TaNbC2 (R3m) by r²SCAN → average partial charge on tantalum by Bader partitioning 2.03 e, average partial charge on niobium by Bader partitioning 1.60 e, average partial charge on carbon by Bader partitioning -1.81 e
Na2S2O5 (#14) by r²SCAN → energy above the ground-state hull 97 meV/atom, cohesive energy 4.11 eV per atom, mass density 2.36 g cm⁻³